Computed values

[r2SCAN] AuSc15O40Se8 [P1]: density = 4.11 g/cm³, energy above competing phases = 12 meV/atom, cohesive energy = 5.68 eV/atom
[r2SCANh] WTa6La8SiO32 [P1]: calculated band gap = 4.07 eV
[r2SCAN] Mo3TiC3 [Pmma]: shear modulus = 187 GPa, Young's modulus = 464 GPa
[HSE06] niobium(V) chloride [C2/m]: calculated least direct gap = 3.33 eV [lab value: band gap 2.7 eV]
[r2SCAN] Pd3Co2Fe [P4/mmm]: volume = 13.2 Å³/atom
[r2SCAN] WTaInTlO6 [Imma]: density = 8.78 g/cm³, energy above competing phases = 76 meV/atom, cohesive energy = 5.88 eV/atom, states at Fermi level = 0.23 per eV per atom
[r2SCAN] metallic rhodium [P4_132]: density = 12.09 g/cm³, energy above competing phases = 189 meV/atom, cohesive energy = 5.25 eV/atom, states at Fermi level = 1.70 per eV per atom [lab value: Rh (Fm-3m): density 12.41 g/cm³ (wrought metal), cohesive energy 5.76 eV per atom (sublimation enthalpy)]
[PBEsol] OsLa2O5 [I4/m]: bulk modulus = 143 GPa
[r2SCAN] ZnPtBa [P6_3/mmc]: mean energy of a set of vacancies = 1.14 eV
[r2SCAN+rVV10] TaTe2Cl6 [P-1]: magnetic moment = 0.00 μB/atom
[r2SCAN] Hf2N2Po [C2/c], elements: metals (remark: another defect is cheaper): energy of the cheapest swap of two unlike atoms = 11.41 eV
[r2SCAN+rVV10] CdMg2N2 [P-3m1], (01-11) face: ionization potential = 3.41 eV
[HSE06] GaBiO3 [Pcca]: formation energy = -1.54 eV/atom
[r2SCAN] BiGaO4 [P2/c]: bulk modulus = 174 GPa
[HSE06] ZnAs2O4 [P4/mnc]: calculated band gap = 2.70 eV
[r2SCAN] Pb2Sc4GeO12 [P-1], no spin: formation energy = -2.58 eV/atom